r²SCAN predicts that a PKA on the Al sublattice of aluminum arsenide (AlAs) (F$\bar{4}$3m, #216) (primary knock-on atom with 4 bonds to As, given 29.7 eV of kinetic energy along [-1 0.15 0.55], 46° from head-on with a bonded neighbor, aimed 1.1 Å wide of the As atom 4.6 Å ahead, one 144-atom simulation at 0 K) (remark: not checked against measurements) has a highest potential energy of any trajectory frame, referenced to the ideal crystal of 22.44 eV.
BEEF-vdW on rescaled rev-vdW-DF2 geometries predicts that substitutional Sb on the Ti site 1.0 Å below the Si-terminated C49-TiSi$_2$(021) surface (a < c < b setting, Sb displaced off-site) (remark: the same calculation in rev-vdW-DF2 missed its lab check on pure metals; the real surface would probably be partly covered by its own adatoms; metastable, as the impurity lies lower away from the site) has a Sb-on-Ti defect formation energy E$_f$ (chemical potentials: gas-phase SbH$_3$ − 3/2 H$_2$ for Sb, elemental solid for Ti) of 0.97 eV.
transition-state theory with Eckart tunneling on ωB97M-V//ωB97X-D3(BJ) predicts that the gas-phase ligand exchange Ta(CH3)3Cl2 + SiCl(CH3)3 → Ta(CH3)2Cl3 + Si(CH3)4 (remark: not checked against measurements) has a base-10 logarithm of the high-pressure-limit probability of reaction per collision at 100 °C of -29.6, a base-10 logarithm of the high-pressure-limit probability of reaction per collision at 200 °C of -24.7, a base-10 logarithm of the high-pressure-limit probability of reaction per collision at 300 °C of -21.5 and a base-10 logarithm of the high-pressure-limit probability of reaction per collision at 400 °C of -19.3.
r²SCAN predicts that interstitial Li ($\mathrm{Li_{i}}$) in palladium silicide (Pd$_2$Si) (P$\bar{6}$2m, #189) has a QTAIM atomic charge q(Li) of 0.84 e, a Li magnetic moment of 0 μB, a defect relaxation volume of 12.9 Å^3, a nearest Li–Pd separation of 2.43 Å and a nearest Li–Si separation of 2.56 Å.
r2SCAN+rVV10 gives the reaction Ge-Se + NH3 → Ge-NH2 + H-Se of one molecule with one Ge-Se bond in amorphous GeSe$_2$ network (for one representative 2.4 Å Ge–Se bond, attacked Ge coordinated by 4 Se, leaving Se by 2 Ge, Ge–Se–Ge angle 101°) (remark: not checked against measurements; a learned potential made the glass) an energy of the pre-reaction complex relative to the gas-phase molecule and the bare glass of 0.37 eV.
DD-PBE0 on HSE06 geometries predicts that the H–vacancy complex ($\mathrm{H_{i}}$–$\mathrm{v_{P}}$) in zinc-blende gallium phosphide (charge -1, spin 1/2, about Cs symmetry, nucleus: Ga with 1 H at 2.29 Å and 3 P at 2.39 to 2.40 Å, with the most spin) has a ∫(ρ↑ − ρ↓) dV over the atom's Voronoi cell of 0.328 electrons.
HSE06 on r2SCAN geometries predicts that the P-4m2 phase of InAlP$_2$ in which tin substitutes for 12.5% of the aluminum atoms (1.4×10²¹ dopants per cm³) (chemically ordered alloy, periodic neutral impurities, r2SCAN lattice of the undoped host, spin-orbit coupling neglected) (remark: not checked against measurements; its carriers are neither clearly free nor bound) has a separation above the conduction band edge of the valley at 0.21 of the way from Γ to Z, undoped host of 0.135 eV, a shift on doping of the conduction valley located 0.21 of the way from Γ to Z relative to the conduction band minimum of -0.052 eV, a conduction valley energy at R relative to the CB edge, undoped host of 0.323 eV and a doping-induced change in the energy of the R-point electron valley above the conduction band edge of 0.046 eV.
r2SCAN+rVV10 on r2SCAN geometries predicts that a single interstitial Ag atom in a-Zr$_2$Al$_2$O$_7$ (charge state q = -1, electron chemical potential at midgap, average over the cells' most stable sites) (remark: not checked against measurements; a learned potential made the glass; charge or spin leaves the guest in some cells) has an E$_{sol}$ (ref. bulk Ag) of 3.95 eV and a solution energy relative to an isolated Ag atom of 0.78 eV.
r2SCAN-D4/SMD//B3LYP-D4 gives Ta–O bond cleavage in TaO(OH)$_2$-OTaO(OH)$_2$ (a cluster model of Ta$_2$O$_5$) by HF$_2$⁻ in aqueous solution (6 additional explicit waters, etchant concentration 1 mol/L, via initial coordination of the entering group to the metal) (remark: this method missed its lab check; no saddle was found, so a constrained structure stands in for it; includes the metal's uptake of water; the metal may hold too few waters; forms with a further bridge, which can be much lower, were left out) a relative Gibbs energy of TS4 (Ta-O bond breaking, 25 °C, separated reactants set to zero) of -101.0 kJ mol⁻¹.
harmonic transition-state theory on RPBE//rev-vdW-DF2 gives the elementary step Al(CH$_3$)$_2$Cl$_2$* + * → Al(CH$_3$)Cl$_2$* + CH$_3$* on Al-terminated Ni$_2$Al$_3$(10$\bar{1}$1) a log10 k$_{fwd}$ (s⁻¹) at 200 °C of 4.9, a log10 k$_{fwd}$ (s⁻¹) at 300 °C of 6.1, a log10 k$_{fwd}$ (s⁻¹) at 400 °C of 6.9 and a log10 k$_b$ (s⁻¹ per site, unit coverages) at 300 °C of 0.0.
HSE06 ΔSCF on r2SCAN+rVV10 geometries gives an F atom (bonded to Si and Ge of the surface) of reacted XeF2 (split into Xe (with no bond to the surface), F (on Ge and Si) and F (on Si)) on Si$_{0.5}$Ge$_{0.5}$(100)-2×1 with 1 ML of Cl (one on every dimer atom) (surface concentration Γ = 0.82 nm⁻²) (remark: not checked against measurements; one random arrangement of the alloy; other products may be lower) a F 1s binding energy shift relative to F bonded to Xe in gas-phase XeF$_2$ of 0.63 eV.
HSE gives monoclinic (P21/c) Hf$_{0.5}$Zr$_{0.5}$O$_2$ with Gd on 12.5% of cation sites and F on 6.25% of anion sites (unstressed, disorder represented by a single Hf$_{14}$Zr$_{14}$Gd$_4$O$_{60}$F$_4$ quasirandom cell) (remark: not checked against measurements) a tr(ε$_∞$)/3 of 4.21.
HSE06 on r2SCAN geometries gives an O atom (bonded to 2 Ga and 2 Zn; 3.29 Å from the defect) at interstitial H (charge -1; as a hydroxyl; nearest metals Zn at 2.2 Å, Zn at 2.5 Å, Ga at 2.7 Å, Ga at 2.8 Å and Ga at 3.0 Å) in amorphous gallium-zinc oxide (1:1 Ga:Zn) (remark: such values missed their lab check; a learned potential made the glass; metals trap two of the electrons; the sign means little, as η is near 1) a nuclear quadrupole coupling constant C_Q of ¹⁷O of -3.13 MHz.
PBEsol on HSE06 geometries predicts that a Bi-on-In substitution (BiIn) in cubic indium oxide (charge +1, spin 1/2, on the In site with 6 O at a mean 2.19 Å, about C2 symmetry, nucleus: Bi with 6 O at 2.17 to 2.25 Å, part of the defect and with the most spin) has a ∫(ρ↑ − ρ↓) dV over the atom's Voronoi cell of 0.159 electrons.
HSE06 on r2SCAN geometries gives a Ga atom (bonded to 4 O; 3.11 Å from the defect) at interstitial H (charge -1; as H on metal; nearest metals In at 1.8 Å, In at 2.2 Å, Zn at 2.4 Å, Ga at 3.1 Å and Ga at 3.3 Å) in amorphous form of InGaZnO$_4$ (remark: such values missed their lab check; a learned potential made the glass; usually not the lowest form at this charge; includes a lasting rearrangement of the glass) a NQCC C_Q for Ga-71 of -18.8 MHz.
r²SCAN gives an O atom (bonded to 4 Zn; to 5 Zn without the defect; 3.74 Å from the defect) at interstitial H (charge -1; as a hydroxyl; nearest metals Zn at 2.3 Å, Zn at 2.4 Å, Zn at 2.6 Å, Ga at 2.6 Å and Zn at 2.6 Å) in amorphous Ga-Zn oxide (Ga:Zn = 1:5) (remark: not checked against measurements; a learned potential made the glass; metals trap two of the electrons, and in HSE06 such forms are almost never as stable as charge +1; includes a lasting rearrangement of the glass; without the cell's charged background, about 0.2 eV higher per unit of positive charge; with the core hole its sign may differ) an O 1s binding energy shift in the initial-state approximation, relative to the O mean in the pristine film of -0.07 eV and a change in the atom's initial-state O 1s binding energy on introducing the defect of -0.65 eV.
PBEsol on HSE06 geometries gives a Ru-on-Ti substitution (RuTi) in rutile titanium dioxide (P4$_2$/mnm, #136) (charge +2, spin 1, about C2 symmetry, nucleus: Ti with 6 O at 1.89 to 2.13 Å, 3.66 Å from the atom with the most spin, mean of 2 alike) (remark: hardly checked against measurements for such a metal) an isotropic part of the ⁴⁷Ti hyperfine tensor of -1.52 MHz and an axial component of the ⁴⁷Ti hyperfine tensor, (A∥ − a$_{iso}$)/2 of -0.28 MHz.
ωB97M-V/SMD//B3LYP-D4 predicts that the aqueous cleavage of the Si-H bond of Si-H at a corner of a ten-atom cage cut from silicon and capped with H, as on a (111) face (a cluster model of silicon) by OH⁻ with N(CH3)4⁺ (explicit solvation by 3 extra waters, 1 molar etchant in preassociated form, associative channel) (remark: this method missed its lab check) has a free energy of the pre-reaction complex with respect to the isolated reactants at 25 °C of 23.8 kJ mol⁻¹, a Gibbs energy of activation Δ‡G for TS1 measured from the isolated reactants (formation of the Si-O bond, 25 °C) of 51.8 kJ mol⁻¹, a Gibbs free energy of the first intermediate (adduct) relative to the separated reactants at 25 °C of 17.0 kJ mol⁻¹, a ΔG of TS2 vs. separated reactants (Si–H cleavage, 25 °C) of 70.1 kJ mol⁻¹, a G$_{rel}$ of intermediate 2 after bond scission and attachment of a new group to the center (25 °C, reference: separated reactants) of 53.3 kJ mol⁻¹ and a product-complex free energy at 25 °C, referenced to the free reactants of -66.3 kJ mol⁻¹.
rev-vdW-DF2 predicts that the band of the scissor of CH2 bonded to C and Zn (one mode per cell) at the reacting site after the step ZnEt2 → ZnEt* + Et* on Ru(0001) with a (2×2) O adlayer at quarter-monolayer coverage in hcp hollows (computational cell 1.0 nm² in area) (remark: not checked against measurements; the product may have lower forms) has an integrated IR absorption intensity per cell, polarised along the surface normal of 0.4 km/mol.
harmonic transition-state theory on RPBE//rev-vdW-DF2 predicts that the reaction Si(CH3)3(N(C(CH3)(NCH(CH3)2))(CH(CH3)2))* → Si(CH3)2(N(C(CH3)(NCH(CH3)2))(CH(CH3)2))* + CH3* on Co(0001) (remark: the reactant is unbound in this method, so this means little) has a log10 k$_{fwd}$ (s⁻¹) at 200 °C of -23.0, a log10 k$_{fwd}$ (s⁻¹) at 300 °C of -17.4 and a log10 k$_{fwd}$ (s⁻¹) at 400 °C of -13.5.
harmonic transition-state theory on rev-vdW-DF2 predicts that the elementary step SiH$_3$Cl* → SiH$_2$Cl* + H* on δ-phase Ni$_2$Si(100) in the b < a < c axis setting (Ni termination) with Si pre-adsorbed at 13.4 per nm² (slab area 1.05 × 10⁻¹⁴ cm² per cell) (remark: this method missed its lab check on clean surfaces' barriers; the surface itself rearranges) has a log10 k$_{fwd}$ (s⁻¹) at 200 °C of 6.5, a log10 k$_{fwd}$ (s⁻¹) at 300 °C of 7.4, a log10 k$_{fwd}$ (s⁻¹) at 400 °C of 8.0, a log10 k$_b$ (s⁻¹ per site, unit coverages) at 300 °C of -2.9 and a log10 of the fraction of gas-phase collisions with the surface that lead to reaction at 300 °C of -4.4.
RPBE//r2SCAN+rVV10 gives the reaction O-H* + ZnEt2 → O-ZnEt* + C2H6 (first ligand exchange) on hydroxylated monoclinic HfO$_2$($\bar{1}$11) with 2.3 terminal OH, 2.3 bridging OH and 2.3 H$_2$O per nm² (slab model with a 1.31 nm² lateral cell) (remark: not checked against measurements) a pre-reaction adsorption energy, negative when bound of 1.02 eV and a reaction energy ΔE, separated reactants → separated products, at the most favorable site found of -0.79 eV.
binary-encounter-Bethe (BEB) theory on G0W0 levels//ωB97X-D3(BJ) gives gaseous SiMe2(vinyl) (name: dimethyl(vinyl)silicon) (remark: not checked against measurements) a Maxwellian electron-impact ionization rate coefficient at T$_e$ = 2 eV of 7.4e-16 m³/s, a Maxwellian electron-impact ionization rate coefficient at T$_e$ = 3 eV of 4.6e-15 m³/s, a Maxwellian electron-impact ionization rate coefficient at T$_e$ = 5 eV of 2.5e-14 m³/s and a Maxwellian electron-impact ionization rate coefficient at T$_e$ = 10 eV of 1.2e-13 m³/s.
r²SCAN gives an O atom (bonded to 1 In, 1 Ga and 2 Zn; 2.88 Å from the defect) at interstitial H (charge +1; as a hydroxyl; nearest metals Ga at 2.3 Å, Ga at 2.4 Å, Zn at 2.5 Å, Zn at 2.9 Å and Ga at 3.1 Å) in amorphous In-Ga-Zn oxide (In:Ga:Zn = 1:3:2) (remark: such values missed their lab check; a learned potential made the glass; includes a lasting rearrangement of the glass) a nuclear quadrupole coupling constant C_Q of ¹⁷O of -1.45 MHz and an asymmetry parameter η of the electric field gradient tensor of 0.37.